Calculations on a Zn atom (neighbours O at 1.86, 1.93 and 1.95 Å; nearest metal Ga at 2.91 Å; 2.83 Å from the defect) at an O vacancy (charge +2; the missing O was bonded to 2 In and 1 Zn; nearest metals In at 2.3 Å, In at 2.6 Å, Zn at 2.8 Å, Ga at 2.9 Å and Ga at 3.4 Å) in amorphous indium gallium zinc oxide with an atomic ratio of In:Ga:Zn = 3:2:1 with LAK on r2SCAN geometries (remark: such values missed their lab check; a learned potential made the glass) yield a ⁶⁷Zn quadrupolar coupling constant C_Q of 45.6 MHz and an asymmetry ηQ of the quadrupole coupling tensor of 0.45.
With optB88-vdW//rev-vdW-DF2, we obtain for decomposition of B2* to 2 B* on Al-terminated Al3Ta(110) (remark: not checked against measurements) a ΔE of reaction with adsorbates at infinite separation of 1.65 eV.
With PBEsol ΔSCF on r2SCAN geometries, we obtain for an O atom (bonded to 3 Hf at 2.03 to 2.15 Å; 4.4 Å into the monoclinic HfO2(010) from the electrode's outer plane) in a stack of monoclinic HfO2(010) between W(110) electrodes (remark: atoms' shifts narrowly missed their lab check; one small model of the interface; the shift's zero is unsure by a few tenths of an eV) an O 1s core-electron binding energy shift (ΔCEBE), zeroed at the mean 3 to 5.5 Å from the metal in the monoclinic HfO2(010) layer of 0.01 eV, an O 1s ΔBE (initial-state part, ref. mean BE in m-HfO2(010) at 3–5.5 Å from the metal) of 0.01 eV and a final-state (screening) contribution to the O 1s binding energy shift with respect to the average in monoclinic HfO2(010) at 3–5.5 Å from the metal of 0.00 eV.
With CCSD(T)//ωB97X-D3(BJ), we obtain for the dissociation of WO2Br2 into WOBr2 and O in the gas phase (remark: not checked against measurements; some of this molecule's thresholds have a large triples correction; a ground state's spin is unsure) a BDE at 0 K of 7.07 eV.
Calculations on the gas-phase dissociation GeH3Me → GeH2Me + H with CCSD(T)//ωB97X-D3(BJ) (remark: not checked against measurements) yield a BDE at 0 K of 3.63 eV.
With HSE06 ΔSCF on r2SCAN geometries, we obtain for the vacancy-Hf pair (VIn–HfIn) in InGaZnO4 in P2/m (Ga and Zn ordered in rows, charge -2, on the In site with 6 O at 2.15 to 2.21 Å and the In site with 6 O at 2.17 to 2.23 Å, atom: O with 1 Zn at 1.92 Å, 1 Hf at 1.97 Å and 1 In at 2.13 Å, 2.0 Å from the defect) (remark: such values missed their lab check) a ΔEB(O 1s) relative to the same site in the perfect lattice of -0.98 eV and an O 1s core-level binding energy shift relative to the average over O sites in the perfect crystal of -1.22 eV.
Calculations on gaseous CH2CHNH with ωB97M-V//ωB97X-D3(BJ) (remark: not checked against measurements) yield an electron affinity E(optimized neutral) − E(optimized anion) of 1.16 eV.
Calculations on vacancy-mediated migration of Cu in TiC in Fm-3m (on Ti's site, paired with a vacancy of Ti) with RPBE on r2SCAN geometries (remark: not checked against measurements) yield a solute–vacancy binding enthalpy at 0 K (positive when the pair is bound) of 1.95 eV.
With r2SCAN molecular dynamics, we obtain for the recoil ejection of Hf from the surface of clean m-HfO2(-111) (kick along the outward normal to the Hf atom, which has 6 Hf-O bonds to the surface and lies 0.91 Å below the highest atom, 1.31 nm² cell at 0 K, one trajectory after a recoil of 17.38 eV) a ΔE_pot at 143.48 fs of 13.48 eV, a ΔE_pot at 187.42 fs of 14.11 eV and a ΔE_pot at 246.3 fs of 14.21 eV.
With r2SCAN+rVV10, we obtain for the reaction GaCH3(g) → GaCH3* (adsorption of a growth species) on clean GaAs(001)-β2(2×4) (2.55 nm² cell) (remark: not checked against measurements; includes a rearrangement of the surface) an adsorption energy E_ads (negative if bound) of -2.76 eV.
With PBEsol ΔSCF on r2SCAN+rVV10 geometries, we obtain for a surface N atom (bonded to 2 H and 2 Si; donating 2 H bonds to N; 1.4 Å below the adsorbate-free surface's top heavy atom) beside the adsorbed product of the step N-MoF5* + N2H4 → N-MoF4(NHNH2)* + HF (earlier: MoF6 binds at N-H and loses F as HF) on β-Si3N4(0001) (6.0 NH2/nm², 6.0 NH/nm²) (coverage 0.67 per nm²) (remark: its lab check passed, but had no case like this; the product may have lower forms) a binding energy Eb of the nitrogen 1s level with respect to the vacuum level of the surface without adsorbates (calibrated to one measured line) of 403.06 eV and a N 1s core-level shift with respect to the substrate line of 2.51 eV.
With ωB97M-V//r2SCAN+rVV10, we obtain for H2 adsorbed on hydroxylated monoclinic ZrO2(-111), with 4.5 bridging OH per nm², carrying the product of O-H* + Ru(EtCp)2 → O-Ru(EtCp)* + EtCpH (1.33 nm² cell) (remark: not checked against measurements; the precursor's own reaction is doubtful) a molecular ΔE_ads (negative for binding) of -0.22 eV.
Calculations on the gas-phase dissociative ionization e⁻ + CF3CF=CHF → CF3CFCH⁺ (rearranged) + F + 2 e⁻ (parent molecule: (Z)-1,2,3,3,3-pentafluoropropene) with ωB97M-V//ωB97X-D3(BJ) yield a thermochemical threshold at 0 K of 12.99 eV.
Calculations on the reaction Hf-O + H2 → Hf-H + H-O of one molecule with one Hf-O bond in vitreous HfSiO4 (lowest found in a search over such bonds) with r2SCAN+rVV10 (remark: this method missed its lab check on reaction energies; a learned potential made the glass; the search is unsure in glasses with a metal; the attacked bond doesn't fully break) yield a reaction energy relative to the gas-phase molecule and the pristine glass (negative = exothermic) of 0.17 eV.
Calculations on Y/Nb co-substituted Pca2₁ Hf0.5Zr0.5O2 (Y on 12.5% of cation sites, Nb on 12.5% of cation sites) (stress-free, one quasi-random Hf12Zr12Y4Nb4O64 cell) with PBEsol yield a ⟨ε^S⟩, static relative permittivity of 26.8, a low-frequency dielectric constant along [100], the long axis, at constant strain of 23.1, a clamped static relative permittivity along b of 29.5 and a clamped static relative permittivity along the polar axis c of 27.6.
With r2SCAN+rVV10, we obtain for the reaction NMe2* + H* → HNMe2 (ligand's removal by adsorbed hydrogen; following HNMe2 → NMe2* + H*) on bare Ru(0001) (1.01 nm² cell) a zero-point energy correction to the activation energy of -0.09 eV and a ZPE contribution to the reaction energy, taken to the separated products of 0.15 eV.
With ωB97X-D3(BJ), we obtain for the gas-phase reaction Si(CH3)2(N(CH3)2)2 + HOSiH2OSiH2OH → Si(CH3)2(N(CH3)2)(OSiH2OSiH2OH) + HN(CH3)2 (second reactant: a molecular model of a pair of neighbouring silanols; surface modeled: silica) a H-O Mayer bond order (longer reacting bond in the second reactant) of 0.93.
Calculations on V_O defect in amorphous In-Zn oxide, In/Zn = 1/3 (153-atom sample no. 7, Fermi level at the conduction band minimum, against ½O2) with r2SCAN (remark: a learned potential made the glass; not checked against measurements; corrected for the glass's own relaxation) yield an E_f + Em (lowest formation energy, long-range migration barrier), q = +2 of 2.17 eV.
Calculations on the recoil ejection of Al from the surface of bare Al(111) slab (kick along the outward normal to the Al atom, which has 9 Al-Al bonds to the surface and is outermost, 0.83 nm² cell at 0 K, one trajectory after a recoil of 4.55 eV) with r2SCAN molecular dynamics yield a height gained by the aluminum atom after 9.26 fs of 0.52 Å, a height gained by the aluminum atom after 19.23 fs of 1.06 Å, a height gained by the aluminum atom after 28.04 fs of 1.51 Å, a height gained by the aluminum atom after 39.44 fs of 2.04 Å, a height gained by the aluminum atom after 52.13 fs of 2.58 Å and a height gained by the aluminum atom after 64.18 fs of 3.02 Å.
With LDA, we obtain for In/Ta co-substituted Pca2₁ HfO2 (In on 3.12% of cation sites, Ta on 3.12% of cation sites) (stress-free, one quasi-random Hf30InTaO64 cell, single domain, axis 1 the long one and 3 along the polarization as counted from fluorite) (remark: not checked against measurements) a d33 of -2.5 pm/V, a d31 of -1.8 pm/V, a d32 of -1.7 pm/V, a d15 of -1.7 pm/V, a d24 of 7.4 pm/V and a d33,f with in-plane substrate clamping, along c of -3.68 pm/V.
With PBE0-D3(BJ), we obtain for gaseous SnCl2(OiPr)2 a dipole moment of the molecule, μ of 0.18 D, a HOMO eigenvalue of -8.29 eV, a calculated E_LUMO − E_HOMO of 6.17 eV, a zero-point vibrational energy of 521.3 kJ/mol, a S°_298 of 536 J/(mol K) and a harmonic ν̃ of the most intense IR band of 1140 cm-1.
With r2SCAN, we obtain for an O atom (bonded to 1 In, 1 Ga and 1 Zn; 3.94 Å from the defect) at an O vacancy (charge 0; the missing O was bonded to 1 In, 1 Ga and 1 Zn; nearest metals Ga at 1.4 Å, Zn at 1.5 Å, In at 2.8 Å, Ga at 3.3 Å and Zn at 3.5 Å) in amorphous indium gallium zinc oxide with an atomic ratio of In:Ga:Zn = 1:1:4 (remark: not checked against measurements; a learned potential made the glass; with the core hole its sign may differ) an initial-state chemical shift of the O 1s binding energy from its mean in the defect-free film of -0.20 eV and a change in the atom's initial-state O 1s binding energy on introducing the defect of -0.17 eV.
Calculations on a surface Al atom (bonded to F and 4 O, and to O of the adsorbate; 1.8 Å below the adsorbate-free surface's top heavy atom) beside intact adsorbed MeOH on amorphous Al2O3 with 7.2 F per nm² (coverage 0.90 per nm²) with r2SCAN ΔSCF on r2SCAN+rVV10 geometries (remark: its lab check passed, but had no case like this; one small patch, and a learned potential made the glass; the surface is metastable, as it has a lower form; its calibration, in a metal, may not carry over) yield a binding energy Eb of the aluminum 2p3/2 level with respect to the vacuum level of the surface without adsorbates (calibrated to one measured line) of 81.92 eV.
Calculations on the Al adatom on the La-terminated C15 Al2La(100) surface (ideal cut, lowest-energy termination) with RPBE (remark: the same calculation in r2SCAN missed its lab check on pure metals' adatoms; uses lower magnetic states in which it wasn't relaxed; this ideal face wouldn't be stable in equilibrium) yield a migration barrier Em along the slower of two orthogonal in-plane axes of 0.93 eV and an energy barrier to surface migration in the faster of two mutually perpendicular directions of 0.59 eV.